Simulation summary

Formula; Symmetry; Theory; Remark; Energy of mixing from Cs2AcLaS4 and Cs2AcLaSe4 in the P2/m structure [meV/atom]
Cs2AcLaSe2S2; P2/m, no. 10; B3PW91; doubtful: it includes the strain energy of another functional's geometry; 12.40